| crystal | symmetry | system | functional | remark | result | measured |
|---|---|---|---|---|---|---|
| Y2NiF8 | C2/m | (001) surface, 8.6 Å film | HSEsol | - | electron affinity χ 1.8 eV | - |
| cubic TiTaMoRu | F-43m, #216 | - | HSEsol | - | DOS within ~0.4 eV of EF 0.585 states/eV per atom | - |
| trigonal Sc3Ir2Ga3 | P31m, #157 | Ir_{Ga}× defect, 24-atom cell | HSE06 | - | DOS within ~0.4 eV of EF 0.473 states/eV per atom | - |
| NpCo2Si2 | I4/mmm | As substituting for Si, 1 in 10 | PBEsol | not the ground state | lattice parameter a 3.809 Å; c lattice constant 9.760 Å; mean distance between the dopant and its 5 nearest neighbours 2.343 Å; atomic volume change ΔΩ/Ω0 0.601 % | - |
| tetragonal Al2SiS | I-42d, #122 | - | HSE06 | - | K0 71 GPa | - |
| CaBiO2Cl | P21/m | (001) surface, 14.9 Å film | HSE06 | - | valence band maximum below the vacuum level 5.5 eV | - |
| Sc2Te3 | P21/m | - | HSE06 | - | lattice parameter a 7.256 Å; b lattice parameter 4.129 Å; c lattice constant 10.43 Å; calculated density 5.157 g/cc; average distance from each atom to its closest neighbor 2.876 Å; conventional unit cell angle β 103.1 degrees | Sc2Te3 (hexagonal): density = 5.29 g/cm³ (298 K) |
| CaPt4Ag | F-43m | In substituting for Ag, 1 in 8 | HSEsol | doubtful | DOS within ~0.4 eV of EF 0.344 states/eV per atom | - |
| cubic Sc6Ga2O | Fm-3m, #225 | Va_{Sc}× defect, 36-atom cell, from the pure elements | PBEsol | - | energy of formation 1.3 eV | - |
| Sr5Sn2 | - | thin (001)-oriented layer, about 8 Å thick, with In for the outermost Sn | r2SCAN | - | DOS within ~0.2 eV of EF 0.885 states/eV per atom | - |
| trigonal MgCd2Zn3Se6 | P3m1, #156 | Va_{Se}× defect (site 5 of 6), 36-atom cell, from the pure elements | HSE06 | doubtful: it includes the strain energy of another functional's geometry | energy of formation 3.9 eV | - |
| PdNi2 | P-3m1 | (10-10) surface, 6.7 Å film | r2SCAN | - | total magnetic moment per atom 0.7 μB/atom | - |
| tetragonal Ni4ZnAl3 | P4/mmm, #123 | (110) surface plane, 6.1 Å film | AM05 | doubtful: it includes the strain energy of another functional's geometry | γ_surf 2.1 J/m² | - |
| ZrNbRu2 | Fm-3m | - | PBEsol+DMFT | - | calculated band gap 0.0 eV | - |
| tetragonal MgNbPt2 | P4/mmm, #123 | - | PBEsol | - | average volume per atom 16 Å³ per atom | - |
| rhombohedral BaBiO3 | - | Cu_{Bi} defect (site 2 of 2), 1 in 6 | r2SCAN | - | ΔE_sub 1.9 eV | - |